Calculated properties

| Formula | Symmetry | Functional | Bulk modulus [GPa] |
|---|---|---|---|
| CuInZr | F-43m, no. 216 | r2SCAN meta-GGA | 110 |